Calculated properties

Ta-site Y in amorphous Ta2N, mean over sites | r2SCAN (remark: a learned potential made the glass) | Bader charge of Y: 1.58 e | Bader volume of Y: 13.0 Å3 | magnetic moment of Y: 0.0 μB | nearest-neighbour distance from Y: 2.26 Å
single Y atom on free-standing ML 1H-MoS2 with a pair of nearest-neighbour vacant S columns, where it lands | r2SCAN+rVV10 | Bader charge of Y: 1.74 e | atomic moment of yttrium by Hirshfeld analysis: 0.02 μB | total spin moment of the cell: 1 μB | shortest Y-S distance: 2.56 Å | shortest Y-Mo distance: 2.86 Å
Y interstitial in a-Ru50Ta50, relaxed from the largest voids, mean over sites | r2SCAN (remark: a learned potential made the glass) | net Bader charge on Y at the saddle point of the lowest-barrier jump: 1.41 e | volume assigned to yttrium by Bader partitioning at the transition state of the lowest-activation-energy hop: 14.1 Å3 | m_Y at the transition state (TS) of the lowest-barrier hop: 0.0 μB | nearest-neighbour distance of Y at the saddle point of the lowest-barrier hop: 2.65 Å
Mo (space group Im-3m), Y substituting for Mo at the (112) coherent twin boundary | r2SCAN | net atomic charge of Y from Bader analysis, site nearest the fault plane: 1.29 e | nearest-neighbour distance of Y at the site closest to the fault plane: 2.839 Å | Bader charge on Y in the bulk-like region far from the fault: 1.24 e | shortest interatomic distance to Y at a site far from the fault: 2.807 Å | defect relaxation volume away from the fault, in the bulk-like region: 7.8 Å3
GaSb (space group F-43m), substitutional Y on the Ga site at the (111) intrinsic stacking fault, charge 0 | r2SCAN | net atomic charge of Y from Bader analysis, site nearest the fault plane: 1.71 e | nearest-neighbour distance of Y at the site closest to the fault plane: 2.933 Å | Bader charge on Y in the bulk-like region far from the fault: 1.71 e | shortest interatomic distance to Y at a site far from the fault: 2.929 Å | defect relaxation volume away from the fault, in the bulk-like region: 26.2 Å3
single Y atom on freestanding pristine monolayer 1H-MoTe2, where it lands | r2SCAN+rVV10 | Bader charge of Y: 1.06 e | atomic moment of yttrium by Hirshfeld analysis: 1.33 μB | total spin moment of the cell: 3 μB | shortest Y-Te distance: 2.96 Å
cubic Y2O3, tin atom occupying an yttrium lattice site (Sn_Y), charge +1, on the Y site with 6 O at 2.28 Å, atom: Y with 6 O at 2.24 to 2.38 Å, 3.5 Å from the defect | r2SCAN | Y Bader charge q (ground state): 2.20 e | change in Y Bader charge relative to the perfect crystal: 0.00 e
one Y atom on free-standing graphene with a divacancy whose 4 rim atoms are replaced by N and O in turn, where it lands | r2SCAN+rVV10 | Bader charge of Y: 2.09 e | atomic moment of yttrium by Hirshfeld analysis: 0.00 μB | total spin moment of the cell: 0 μB | shortest Y-O distance: 2.12 Å | shortest Y-N distance: 2.24 Å | shortest Y-C distance: 2.30 Å
Au (space group Fm-3m), substitutional Y on the Au site at the maximum of the generalized stacking fault energy (GSFE) curve for 1/6[11-2] slip on the (111) plane | r2SCAN | net atomic charge of Y from Bader analysis, site nearest the fault plane: 1.86 e | nearest-neighbour distance of Y at the site closest to the fault plane: 2.925 Å | Bader charge on Y in the bulk-like region far from the fault: 1.85 e | shortest interatomic distance to Y at a site far from the fault: 2.948 Å | defect relaxation volume away from the fault, in the bulk-like region: 8.4 Å3
one Y atom on free-standing monolayer 1T-SnS2 with two S vacancies, one in each face and as close as they can be, where it lands | r2SCAN+rVV10 | Bader charge of Y: 1.76 e | atomic moment of yttrium by Hirshfeld analysis: 0.03 μB | total spin moment of the cell: 1 μB | shortest Y-S distance: 2.53 Å | shortest Y-Sn distance: 2.99 Å
Y interstitial in a-Al2O3, charge +3, mean over cells' lowest sites | r2SCAN (remark: a learned potential made the glass) | Bader charge of Y: 2.27 e | total spin moment of the cell: 0 μB